Calculated properties

hybrid DFT (HSE06) gives the (11-20) surface of RuTlF6 (R-3m) (7.7 Å film) a γ_surf of 0.1 J/m2.
MACE-MPA-0 (machine-learned potential) predicts that a neutral missing Ag atom (v_Ag) in Ag6Al (R-3) (28-atom cell, Al-rich) has a defect formation energy of 0.7 eV.
hybrid DFT (HSE06) gives a HfAuIn(11-20) slab (P-6m2) (11.7 Å film) a density of states within about 0.2 eV of the Fermi energy of 0.474 states/eV per atom.
hybrid DFT (HSE06) predicts that a neutral Cu vacancy in YScCu (P4/nmm) (24-atom cell, from the pure elements) (remark: doubtful: it includes the strain energy of another functional's geometry) has a defect formation energy of 1.1 eV.
DFT (r2SCAN) gives a neutral Se vacancy (site 6 of 8) in Cd7HgSe8 (P3m1) (48-atom cell, from the pure elements) a defect formation energy of 3.2 eV.
DFT (r2SCAN) gives a neutral missing Zr atom (v_Zr) (site 2 of 3) in ordered Zr0.75Ti0.25As (P3m1) (32-atom cell) an average displacement of first-nearest-neighbor atoms away from the defect site of -0.062 angstrom and a largest displacement of a host atom of 0.109 angstrom.
r²SCAN+SOC gives a substitutional Sn impurity at the In site (Sn_In) (site 1 of 6) in In3P2Sb (Cm) (1 in 18) (remark: doubtful: it includes the strain energy of another functional's geometry) a substitutional energy of 1.1 eV.
r²SCAN+rVV10 gives a neutral missing S atom (v_S) (site 2 of 4) in ZrWMo2S8 (P-6m2) (36-atom cell) a density of states within about 0.4 eV of the Fermi energy of 0.155 states/eV per atom.
DFT-LDA gives neutral Mg on the Ga site (Mg_Ga) (site 2 of 2) in Mg3Ga2GeO8 (Cm) (28-atom cell, from the pure elements) (remark: doubtful: it includes the strain energy of another functional's geometry) a defect formation energy of 0.4 eV.
DFT (PBEsol) gives a PdNiGeSi(100) slab (Pmn2_1) (8.3 Å film) a γ_surf of 1.6 J/m2.
HSE06+D3 predicts that a two-dimensional (2D) nanosheet of Bi2Sb4SeTe8 (Cm) (1 layer) (remark: doubtful) has an electron affinity (EA) of 4.2 eV.
DFT (r2SCAN) gives a Zr8Au(100) slab (I4/mmm) (19.1 Å film) a density of states within about 0.2 eV of the Fermi energy of 1.175 states/eV per atom.
DFT-LDA predicts that YbCo2 (Fd-3m) (remark: 4f moments left out) has a density of states within about 0.4 eV of the Fermi energy of 1.408 states/eV per atom, a spin polarization around the Fermi energy of -48.00 % and a largest local magnetic moment (spin contribution) of 0.912 μB.
PBEsol+DMFT predicts that Mn3SnC (Pm-3m) has a highest long-lived on-site d-electron moment in the paramagnetic (PM) phase of 1.239 μB and an instantaneous d-shell moment (maximum over sites) of 2.255 μB.
GAM gives strontium iron niobate (P2_1/c) (remark: not the ground state) a magnetization M of 0.5 μB per atom.
hybrid DFT (HSE06) predicts that Pb substituting for Sn (site 2 of 2) in Sn3Ge2Se10 (P-3m1) (1 in 9) (remark: doubtful: it includes the strain energy of another functional's geometry) has a substitutional energy of 1.9 eV.
hybrid DFT (HSE06) predicts that a neutral missing Sc atom (v_Sc) (site 1 of 2) in Sc3Hf2ZrN6 (C2/m) (36-atom cell) has a density of states within about 0.4 eV of the Fermi energy of 0.173 states/eV per atom.
DFT (PBEsol) predicts that Cs2TcBr4I2 (I4/mmm) (remark: without LO-TO splitting) has a highest Γ-point phonon frequency of 227 1/cm.
hybrid DFT (HSE06) predicts that a substitutional P impurity at the S site (P_S) in ordered MgS0.2Se0.8 (Immm) (1 in 7) has a calculated width of the largest electronic gap close to EF of 1.573 eV, a calculated HOMO-LUMO gap of 0.997 eV, a total spin magnetic moment of the cell of 1 μB and a largest local magnetic moment (spin contribution) of 0.466 μB.
hybrid DFT (HSE06) gives a (10-10) thin film of MnNi5 (about 7 Å thick ({11-20} on the underlying hexagonal axes), with Pd for the outermost Ni) a WF of 4.4 eV.
hybrid DFT (HSE06) gives Y2Pt3ZnCd2 (Cm) a density of states within about 0.4 eV of the Fermi energy of 0.386 states/eV per atom.
r²SCAN+D3(BJ) predicts that a sheet of Na2H6PtO6 (P-3) (2 layers) has a cleavage energy Ecl of 0.6 J/m2.
rev-vdW-DF2 gives a neutral S interstitial (S_i) in Sb2STe2 (Cm) (30-atom cell, from the pure elements) a defect formation energy of 1.0 eV.
vdW-DF predicts that a neutral Hf interstitial (Hf_i) in HfTi2SnS8 (P2/m) (24-atom cell) has a calculated HOMO-LUMO gap of 0.000 eV.